gas-phase dissociation ZnEt(OMe) → Zn(OMe) + C2H5 by ωB97M-V//ωB97X-D3(BJ) (remark: not checked against measurements) -> bond dissociation energy (BDE) at 0 K 2.96 eV
free pair of neutral tantalum atoms, lowest-lying state found, unrestricted orbitals by scalar-relativistic Hartree-Fock (remark: unlike r2SCAN's) -> difference between the numbers of majority- and minority-spin electrons at 0.45 Å 4, difference between the numbers of majority- and minority-spin electrons at 0.5 Å 2, difference between the numbers of majority- and minority-spin electrons at 1.5 Å 2, difference between the numbers of majority- and minority-spin electrons at 1.8 Å 4
monoclinic (P21/c) HfO2 with Nb on 6.25% of the cation sites and N on 3.12% of the anion sites, stress-free, one quasi-random Hf30Nb2O62N2 cell by DFT (r2SCAN) (remark: not checked against measurements) -> pseudocubic lattice parameter, shortest axis 5.106 Å, intermediate-length cell edge in the pseudocubic setting 5.171 Å, longest pseudocubic lattice parameter 5.298 Å
reaction RuF(CO)(g) + e⁻ → RuF⁻(g) + CO⁺(g) + e⁻ by B2GP-PLYP-D3(BJ)//ωB97X-D3(BJ) (remark: not checked against measurements) -> thermochemical threshold Eth(0 K) 14.81 eV
ZrTi2Ga4 (space group I4/mmm), r2SCAN structure by LAK + Boltzmann transport with a constant mean free path (remark: the same calculation in r2SCAN missed its lab check; so anisotropic that a polycrystal's value can lie far from the mean) -> apparent charge-carrier density from the modulus of the mean Hall constant at 295 K 2.48 ×10²² cm⁻³, ratio of Hall mobility to mean free path (in nm) at 295 K 1.87 cm²/(V s)
the gas-phase reaction MoMe6 → MoMe5 + Me by a collision-limit estimate on ωB97M(2)//PBE0-D3(BJ) (remark: not checked against measurements) -> log10 of the upper-bound first-order rate constant (s⁻¹) in the high-pressure limit at 200 °C 7.1, log10 of the upper-bound first-order rate constant (s⁻¹) in the high-pressure limit at 300 °C 9.3, log10 of the upper-bound first-order rate constant (s⁻¹) in the high-pressure limit at 400 °C 10.8
formation of the Br⁺ fragment ion from gaseous SnFBr₂⁺ by neutral loss of SnFBr by ωB97M-V//ωB97X-D3(BJ) (remark: not checked against measurements) -> 0 K dissociation energy 4.23 eV
supported Mn_3 cluster on a single layer of WS₂, lowest-energy geometry found, no chemical reaction with the support by DFT-PBEsol (remark: the same calculation in r2SCAN+rVV10 missed its lab check; its magnetic state differs between methods) -> Eb = [n E_adatom/slab − E_cluster/slab − (n − 1) E_slab]/n 1.00 eV, energy released per atom on forming the adsorbed cluster from free gas-phase atoms (positive if exothermic) 2.02 eV
the gas-phase dissociative ionization e⁻ + PbOCl2 → PbCl2⁺ + O + 2 e⁻ by PBE0-D3(BJ)//ωB97X-D3(BJ) (remark: not checked against measurements) -> thermochemical threshold Eth(0 K) 10.68 eV
monoclinic HfO2 (space group P21/c), B on Hf's site, charge +1, spin 1, about C1 symmetry, nucleus: Hf with 7 O at 2.02 to 2.34 Å, 4.03 Å from the atom with the most spin by PBEsol on HSE06 geometries (remark: a lower, rearranged state exists; the isotropic part lacks core polarization) -> A_iso(¹⁷⁷Hf) -12.5 MHz, ¹⁷⁷Hf dipolar HFC A_dip (A∥ = A_iso + 2A_dip) 0.94 MHz
CHC(O)O(a) → CO₂(a) + CH(a) on the iridium (111) surface by rev-vdW-DF2 (remark: this method missed its lab check) -> forward barrier Ea,fwd, referenced to the adsorbed reactant 0.59 eV
alpha-quartz silicon(IV) oxide (space group P3₂21), magnesium in an interstitial position (Mgᵢ) by DD-RSH-CAM (remark: a lower state may be missing; a further charge may be stable; this method missed its lab check) -> highest stable defect charge state 2 e, lowest stable charge state 0.00 e
an isolated pair of neutral Te atoms, lowest electronic state found, relative to the separate atoms by scalar-relativistic Hartree-Fock (remark: not checked against measurements) -> pair potential V(r) at r = 0.8 Å 794.7 eV, pair potential V(r) at r = 0.9 Å 507.7 eV, pair potential V(r) at r = 1 Å 324.2 eV, pair potential V(r) at r = 1.1 Å 210.8 eV, pair potential V(r) at r = 1.2 Å 140.3 eV, pair potential V(r) at r = 1.3 Å 95.27 eV
HfSiO4 (space group I41/amd), Zn on Si's site by r2SCAN with HSE06 band edges + a polaron self-interaction correction (remark: may be too deep; the host's gap may be too narrow; the carriers probably lie mostly on the host's atoms) -> charge-state transition level (-1/-2) referenced to the VBM 2.27 eV, charge-state transition level (-1/-2) under the CBM 4.98 eV
zinc-blende AlAs (space group F-43m), interstitial Zn, charge +2, no free-carrier scattering, 1e20 defects/cm³ by PBEsol (partly with r2SCAN force constants) + T-matrix and Boltzmann transport (remark: the same calculation in r2SCAN missed its lab check on dopants that give free carriers; the defect's scattering is probably a little low) -> lattice contribution to thermal conductivity at 300 K including boundary scattering with Lb = 20 nm 5.72 W m-1 K-1, lattice contribution to thermal conductivity at 300 K including boundary scattering with Lb = 100 nm 11.3 W m-1 K-1, lattice contribution to thermal conductivity at 300 K including boundary scattering with Lb = 1000 nm 21.0 W m-1 K-1
an intermediate of the gas-phase ligand exchange TiBr4 + AlH(CH3)2 → TiHBr3 + Al(CH3)2Br, singlet, with both the old and the new bonds by PBE0-D3(BJ)//ωB97X-D3(BJ) (remark: not checked against measurements) -> enthalpy relative to the separated reactants at 298 K -91.5 kJ/mol
zircon (ZrSiO₄), zirconium vacancy defect (Vac_Zr), charge +1, spin 1/2, about C1 symmetry, nucleus: O with 1 Si at 1.63 Å and 2 Zr at 2.11 to 2.32 Å, 2.77 Å from the atom with the most spin by hybrid DFT (HSE06) (remark: the state is in doubt; the sign means little, as η is near 1) -> electric quadrupole interaction constant eQV_zz/h of O-17 2.84 MHz, asymmetry parameter η 0.90
elemental silicon, pair made of a substitutional sulfur dopant and oxygen in an interstitial position (S_Si–Oᵢ), charge +2, Cs symmetry, local vibrational mode: the 2nd highest of 2, mainly a stretch of Si-O by DFT (r2SCAN) -> Δω_harm (¹⁶O → ¹⁸O at the defect O) -3.8 cm⁻¹
pseudomorphic Re on bare c-TaN(100) by RPBE (remark: the same calculation in r2SCAN+rVV10 missed its lab check on wetting; includes a change of the substrate itself; a form with a torn or sheared substrate is lower; a soft, vacancy-free slab, unlike the real crystal; the slab's layers can slide, which moves energies by 0.2 eV) -> energy per atom to add ML 3, referenced to strain-free bulk metal 0.27 eV
HfO₂ on the In-terminated (001) face of InP, Hf atom (bonded to 5 O at 1.96 to 2.11 Å; 2.0 Å into the amorphous HfO2 from the interface) in a stack by hybrid DFT (HSE06) (remark: one small model of the interface) -> Hf IAO charge (ground state) 1.58 e
4H-carborundum (space group P6₃mc), gold on the carbon site (Au_C), 4H structure, h site of the C sublattice, defect charge +3, scattering by free carriers omitted, mean over directions by r2SCAN + T-matrix and Boltzmann transport (remark: this method missed its lab check on dopants that give free carriers; the defect's scattering is probably a little low) -> lattice thermal conductivity at 300 K for a defect concentration of 1 × 10¹⁷ cm⁻³ 422 W m-1 K-1, 300 K lattice thermal conductivity at a defect density of 1E18 cm-3 396 W m-1 K-1, phonon contribution to the thermal conductivity at 300 K with 1 × 10¹⁹ defects per cm³ 309 W m-1 K-1, lattice thermal conductivity (LTC) with 1 × 10^20 defects/cm^3 at T = 300 K 129 W m-1 K-1
Si₂N₂O/Si(001), Si dangling bond (backed by three Si, a centre of the Pb family) near the interface, 0.8 Å into the Si from interface 1, total charge +1, reaction: Si-H + H on an anion → bare Si + H2 by DFT (r2SCAN) (remark: one path at one site in one model; the same calculation in HSE06 missed its lab check) -> activation energy of the forward reaction 0.45 eV, barrier height for the reverse reaction 0.38 eV, reaction energy 0.07 eV
W_Hf substitutional defect in amorphous Hf₄₁Si₁₁N₄₈, averaged over the different sites by PBEsol on r2SCAN geometries (remark: not checked against measurements; a learned potential made the glass) -> substitutional formation energy referenced to bulk W and bulk Hf 3.08 eV
TiRu (space group Pm3̄m), bound H–vacancy pair, with the vacancy on the Ti site,, H with 2 Ru and 2 Ti neighbors by RPBE on rescaled r2SCAN geometries (remark: not checked against measurements; it has a very soft mode at the vacancy, so its vibrations are rough) -> energy released when the vacancy captures an interstitial H atom (positive if exothermic, with r²SCAN zero-point correction) 0.88 eV
gas-phase dissociative ionization e⁻ + W(O)Me → WO⁺ + CH3 + 2 e⁻ by r2SCAN-D4//ωB97X-D3(BJ) (remark: not checked against measurements) -> thermochemical threshold Eth(0 K) 10.58 eV
borophosphosilicate glass (Si₂₈B₆P₄O₇₅, B:P:Si = 3:2:14), one Cl2 molecule, at one cell's bottleneck, in a ring of 7 Si, 3 B, 1 P and 11 O atoms, centred 1.73 Å from the nearest atom of the undisturbed glass, closest contact Cl to B 2.62 Å, at the transition state by r2SCAN+rVV10 (remark: the glass is a bond-switching model; bonds of the glass change) -> net Bader charge on the molecule 0.01 e, molecular bond distance d_mol 1.957 Å, maximum atomic displacement of the glass 1.45 Å, strain energy E_strain of the host glass 1.36 eV
gaseous BeH2, name: beryllium dihydride by B2GP-PLYP-D3(BJ)//ωB97X-D3(BJ) (remark: not checked against measurements) -> IE_v 11.88 eV, adiabatic ionization energy (cation is a weakly bound complex of fragments) 10.38 eV
gas-phase dissociative electron attachment e⁻ + InH(NMe3) → In(NMe3) + H⁻ by r2SCAN-D4//ωB97X-D3(BJ) (remark: not checked against measurements) -> thermochemical threshold Eth(0 K) 1.87 eV
dissociation NiF* → Ni* + F* on Ni/Si-terminated NiSi(111) by harmonic transition-state theory on rev-vdW-DF2 (remark: this method missed its lab check on barriers; a bond is so stretched that an adsorbate may be little more than its pieces; no saddle was found on the path) -> base-10 logarithm of the forward reaction rate constant in s⁻¹ at 200 °C 13.0, base-10 logarithm of the forward reaction rate constant in s⁻¹ at 300 °C 13.1, base-10 logarithm of the forward reaction rate constant in s⁻¹ at 400 °C 13.1
atomic Hf adsorbed on the Si-terminated surface of (021)-oriented C49 HfSi₂, without surface reconstruction by DFT (r2SCAN) (remark: not checked against measurements; a lower path may exist; uses lower magnetic states in which it wasn't relaxed; another, rearranged cut of this plane is lower; this ideal face wouldn't be stable in equilibrium) -> hTST prefactor for jumps across [100] 4.6 THz, magnitude of the imaginary frequency at the saddle point, across [100] 1.5 THz
BCl₃ adsorbed on a β-Si₃N₄(0001) surface terminated with 6.0 OH nm⁻² and 6.0 NH nm⁻², molecular adsorbate, areal density 0.67 nm⁻² by rev-vdW-DF2//r2SCAN+rVV10 (remark: not checked against measurements; the surface is metastable, as it has a lower form; a bond of the surface opens) -> ΔE_ads (negative means binding) -0.96 eV
atomic N on the Al-terminated RuAl(100) surface, 1.4 N atoms/nm², most stable site by RPBE on rescaled rev-vdW-DF2 geometries (remark: the same calculation in rev-vdW-DF2 missed its lab check on pure metals) -> ΔE_N = E(N*) + (3/2) E(H₂, gas) − E(*) − E(NH₃, gas) 0.65 eV